Calculated properties

At the r2SCAN+rVV10 level, (dimethylamino)trimethylsilane adsorbed on (0001) surface of wurtzite CoO bearing 5.7 bridging OH groups per square nanometre, representing cobalt native oxide (1.40 nm² periodic slab model) shows a change in surface dipole moment per simulation cell upon adsorption (positive when its positive end faces outward) of 0.23 e Å, a ΔE_ZPE of adsorption of 0.02 eV and an adsorption entropy from harmonic vibrational frequencies at 250 °C and 1 bar of -182 J/(mol K).
At the CCSD(T)//PBE0-D3(BJ) level, the gas-phase reaction Zn(NEtMe)2 + H2S → Zn(NEtMe)(SH) + HNEtMe (remark: not checked against measurements; the reactants first form a complex; the barrier from the reactants' complex may be much higher) shows a Δ‡H (one step, 298 K, from separated reactants) of -14.0 kJ/mol.
According to HSE06 on r2SCAN geometries, an O atom (bonded to 2 In and 1 Ga; 3.22 Å from the defect) at an O vacancy (charge +2; the missing O was bonded to 2 In and 1 Ga; nearest metals In at 2.3 Å, Ga at 2.9 Å, In at 3.0 Å, Ga at 3.7 Å and Ga at 3.8 Å) in amorphous InGaZnO4 (remark: such values missed their lab check; a learned potential made the glass) has a ¹⁷O C_Q of 5.85 MHz.
According to DFT-LDA, wz-Al0.75Sc0.25N with a cation-site Ga concentration of 16.7% (ε = +2% (biaxial), (0001) film, Al28Sc12Ga8N48 SQS supercell, collective wurtzite-to-wurtzite inversion via the layered-hexagonal geometry) has a P_s along c (ΔP/2) of 106.6 μC/cm2.
According to PBE0-D3(BJ)//ωB97X-D3(BJ), the gas-phase dissociative electron attachment e⁻ + B(CH2tBu)Cl2 → B(CH2tBu)Cl + Cl⁻ (remark: not checked against measurements) has a 0 K thermochemical limit for the reaction of 1.53 eV.
According to transition-state theory on r2SCAN+rVV10, N,N-dimethylaniline adsorbed on bare TiN(100) (1.16 nm² cell) (remark: not checked against measurements) has an E_a(molecular desorption, 250 °C) in the Arrhenius rate law of 1.34 eV, a log10 of the attempt frequency for molecular desorption in s⁻¹ at 250 °C of 18.6, a log10 of the rate constant for non-dissociative desorption in s⁻¹ at 150 °C of 2.5, a log10 of the rate constant for non-dissociative desorption in s⁻¹ at 250 °C of 5.6, a log10 of the rate constant for non-dissociative desorption in s⁻¹ at 350 °C of 7.7 and a log10 of the rate constant for non-dissociative desorption in s⁻¹ at 450 °C of 9.1.
At the rev-vdW-DF2 level, CH3C(O)2CHC(CH2)O adsorbed on the Mo(111) surface (remark: this method missed its lab check) shows a formation energy relative to CH4(g), H2O(g) and H2(g) of 1.89 eV.
According to HSE06-D3(BJ)//r2SCAN+rVV10, the reaction ZnCl2(THF)2* + 2 H* (on O) → Zn vacancy holding 2 H + ZnCl2(THF)2(g) at a top Zn atom (originally bonded to 3 O) on bare (10-10) face of hexagonal wurtzite ZnO (in-plane supercell area: 1.34 nm2) (remark: not checked against measurements; a state may be metastable) has an etch product desorption energy of 3.25 eV.
According to PBEsol on r2SCAN+rVV10 geometries, a vacuum-separated HfO2 (001) slab containing 2 cation planes and constructed from the non-centrosymmetric orthorhombic structure (space group Pca2_1) (polar axis [001], adsorbed F⁻ on the + face and O → F on the − face, 1 each per 26 Å², faces named by the polarization before relaxation) (remark: not checked against measurements; the film left that phase as it relaxed, and what it became depends on the search; rough, as the bare film leaves this phase) has a formation energy per surface charge pair from the bare film and HF, with H2O as byproduct (negative values are favorable) of -1.676 eV.
At the DFT-LDA level, Pca2₁ ZrO2:N (3.12% anion-site substitution, 1.56% of O sites vacant for charge compensation) ((001) film under +2% biaxial epitaxial strain, Zr32O61N2 cell) (remark: not checked against measurements) shows an a-axis length of 5.312 Å, a b-axis lattice constant of 5.120 Å and a unit-cell parameter c of 4.984 Å.
At the rev-vdW-DF2 level, pseudomorphic W on Nb(100) (remark: the same calculation in r2SCAN+rVV10 missed its lab check on wetting) shows an energy per atom to add ML 1, referenced to strain-free bulk metal (negative if wetting) of 0.82 eV, an energy per atom to add ML 2, referenced to strain-free bulk metal of 0.08 eV, an energy per atom to add ML 3, referenced to strain-free bulk metal of 0.19 eV, a difference in surface energy between the 1 ML-covered and clean substrate, film atoms referenced to the bulk metal of 1.22 J m-2, an energy released per atom on forming the first monolayer from free gas-phase atoms (positive if exothermic) of 7.91 eV and a first-monolayer subsurface energy relative to the surface overlayer, per atom (negative if burial is favoured) of -0.83 eV.
At the r2SCAN meta-GGA level, the fcc Ag bicrystal boundary of Σ3 asymmetric tilt type, (55-1)∥(117), tilt axis [1-10] (remark: a lower structure may exist) shows a nearest-neighbour Ag–Ag spacing (minimum) of 2.78 Å.
At the CCSD(T)//ωB97X-D3(BJ) level, the gas-phase DEA channel P(SiH3) + e⁻ → P⁻ + SiH3 (remark: not checked against measurements) shows a 0 K thermochemical limit for the reaction of 1.86 eV.
At the DFT (PBEsol) level, MgRh6P4 (P-6m2) (r2SCAN structure) shows an areal ballistic conductance for transport normal to the (0001) plane of 0.331 ×10¹⁵ S/m², an areal ballistic conductance for transport normal to the (10-10) plane of 0.319 ×10¹⁵ S/m², an areal ballistic conductance for transport normal to the (11-20) plane of 0.324 ×10¹⁵ S/m² and an areal ballistic conductance for transport normal to the (10-11) plane of 0.337 ×10¹⁵ S/m².
At the rev-vdW-DF2 level, In in place of one Al atom in the top plane of the Al/Ni-terminated NiAl(110) surface shows a height of In relative to the top atomic plane of the clean surface of 0.45 Å, an off-center displacement of In of 0.45 Å, a nearest-neighbor In–Ni distance of 2.63 Å, a nearest-neighbor In–Al distance of 2.95 Å, a Bader charge of the indium atom of 0.24 e and a largest shift in a host atom's position of 0.07 Å.
At the RPBE//rev-vdW-DF2 level, ruthenium acetylacetonate Ru(acac)3 on ruthenium (0001) precovered with silicon at 12.6 atoms/nm² (1.59 nm² cell, acac: acetylacetonate) (remark: the same calculation in rev-vdW-DF2 missed its lab check on clean surfaces; the surface itself rearranges; an adsorbed state may be short-lived; the layer has a lower arrangement that the search missed; the search may have missed a lower arrangement of the layer) shows an adsorption energy E_ads (negative = bound) of 0.40 eV.